Computed values

1. clean molybdenum (110) surface, reaction Mo(NtBu)2(NMe2)2 → Mo(NtBu)(NMe2)2* + NtBu* (Mo(NtBu)2(NMe2)2 = bis(tert-butylimido)bis(dimethylamido)molybdenum) at a full inhibitor layer of trimethoxy(propyl)silane (bound by Si(nPr)(OMe)3 → SiC5H13O2* + CH2O* + ½ H2; 2.0 per nm²), less one molecule per cell,, slab cell with a surface area of 1.54 nm²: r2SCAN+rVV10 (remark: not checked against measurements; a structure isn't fully relaxed; the inhibitors move aside, over an unknown barrier; the top may be a constrained point on the way into the layer) saddle-point energy relative to the isolated reactants 2.72 eV, shift of the transition-state energy by the inhibitor, inhibited less uninhibited surface, each at its best site 7.55 eV